PBEsol on rescaled r2SCAN geometries gives the Mo-H pair (Mo on Al's site and interstitial H) in Al in Fm-3m (108-site supercell) (remark: not checked against measurements; only an order of magnitude, with no vibrational entropy) a common logarithm of the equilibrium pair formation constant at 100 °C (pairs over the product of unbound solutes, each normalised per host atom, at infinite dilution) of 4.1.

RPBE on rescaled r2SCAN geometries predicts that the Mg-C pair (Mg on Ru's site and interstitial C) in Ru in P63/mmc (96-site supercell) (remark: not checked against measurements; the interaction reaches far, so further shells and periodic images may matter; only an order of magnitude, with no vibrational entropy) has a common logarithm of the equilibrium pair formation constant at 100 °C (pairs over the product of unbound solutes, each normalised per host atom, at infinite dilution) of 4.7 and a common logarithm of the equilibrium pair formation constant at 400 °C (pairs over the product of unbound solutes, each normalised per host atom, at infinite dilution) of 3.1.

r2SCAN predicts that the C_i-N_i defect pair in molybdenum in Im-3m (108-atom host supercell) (remark: not checked against measurements; the interaction reaches far, so further shells and periodic images may matter; only an order of magnitude, with no vibrational entropy) has a common logarithm of the equilibrium pair formation constant at 100 °C (pairs over the product of unbound solutes, each normalised per host atom, at infinite dilution) of 5.7 and a common logarithm of the equilibrium pair formation constant at 400 °C (pairs over the product of unbound solutes, each normalised per host atom, at infinite dilution) of 3.5.